Simulation summary

HSE06+D3(BJ) predicts that the point defect Pb_Sn (next to 3 S and 3 Se) in NbSn4S8Se2 (P-3m1) (1 in every 16 substituted) (remark: doubtful: it includes the strain energy of another functional's geometry) has a ΔE_sub of 1.57 eV.
PET-OMat-S (machine-learned potential) gives the point defect Br_Se (6-fold site) in CsCuZrSe3 (Cmcm) (1 in every 18 substituted) a ΔE_sub of -0.17 eV.
r2SCAN+SOC predicts that the point defect Ga_V in C15 TaV2 (Fd-3m) (1 in every 16 substituted) has a ΔE_sub of -0.89 eV.
r2SCAN+rVV10 gives the point defect Zn_Ga in Ba3Ga2Ge2 (Immm) (1 in every 10 substituted) (remark: doubtful: it includes the strain energy of another functional's geometry) a ΔE_sub of 0.51 eV.